1. tetragonal SrTiO₃ (space group I4/mcm, no. 140), titanium vacancy neighboring a substitutional fluorine impurity at the oxygen site, charge -3, on the O site with 2 Ti at 1.96 Å and 4 Sr at 2.67 to 2.85 Å, atom: Sr with 1 F at 2.54 Å and 11 O at 2.63 to 3.01 Å, 2.5 Å from the defect: PBEsol ΔSCF on r2SCAN geometries (remark: such values missed their lab check, which had only other elements) Sr 3d core-level shift (CLS) referenced to the ideal bulk crystal 0.18 eV